{"formula": "K2TaNbO6", "sg": "I4mm", "xc": "SevenNet-l3i5 (machine-learned potential)", "remark": "doubtful: the cell and its end members may not have kept one structure", "energy of mixing ΔE_mix (reference states: KNbO3 and KTaO3, both in space group P4mm) [meV atom⁻¹]": 2.326}